Calculated properties

Ca$_{3}$Pt$_{2}$Si$_{4}$ in C2/m by r²SCAN → 450 nm reflectance 37 %, 550 nm reflectance 47 %, 633 nm reflectance 45 %, 650 nm reflectance 45 %
ZrTiIr in Pnma by r²SCAN → 450 nm reflectance 45 %, 550 nm reflectance 48 %, 633 nm reflectance 53 %, 650 nm reflectance 52 %
HfTi$_{2}$C in R$\bar{3}$m by r²SCAN → 450 nm reflectance 45 %, 550 nm reflectance 39 %, 633 nm reflectance 41 %, 650 nm reflectance 40 %
Sb$_{8}$Te$_{9}$ in R$\bar{3}$m by r²SCAN+rVV10 → 450 nm reflectance 75 %, 550 nm reflectance 71 %, 633 nm reflectance 71 %, 650 nm reflectance 70 %
CaY$_{2}$Cu in P4/mmm by r²SCAN → 450 nm reflectance 46 %, 550 nm reflectance 60 %, 633 nm reflectance 60 %, 650 nm reflectance 60 %
SrNiPdAs$_{2}$ in I4/mmm by r²SCAN → 450 nm reflectance 43 %, 550 nm reflectance 45 %, 633 nm reflectance 52 %, 650 nm reflectance 52 %
YSbTe in P4/nmm by r²SCAN+rVV10 → 450 nm reflectance 41 %, 550 nm reflectance 32 %, 633 nm reflectance 37 %, 650 nm reflectance 39 %
La$_{2}$MgPd$_{4}$Si$_{3}$ in P$\bar{4}$m2 by r²SCAN → 450 nm reflectance 44 %, 550 nm reflectance 46 %, 633 nm reflectance 50 %, 650 nm reflectance 50 %
ScHfZr in I4mm by r²SCAN → 450 nm reflectance 50 %, 550 nm reflectance 49 %, 633 nm reflectance 54 %, 650 nm reflectance 55 %
Hf$_{2}$GaGe in P2$_{1}$/m by r²SCAN → 450 nm reflectance 47 %, 550 nm reflectance 48 %, 633 nm reflectance 48 %, 650 nm reflectance 48 %
Cu2Ag5 in C2/m by r²SCAN → 450 nm reflectance 63 %, 550 nm reflectance 81 %, 633 nm reflectance 92 %, 650 nm reflectance 93 %
CaMgAg$_{4}$Ga$_{2}$ in R$\bar{3}$m by r²SCAN → 450 nm reflectance 52 %, 550 nm reflectance 67 %, 633 nm reflectance 72 %, 650 nm reflectance 72 %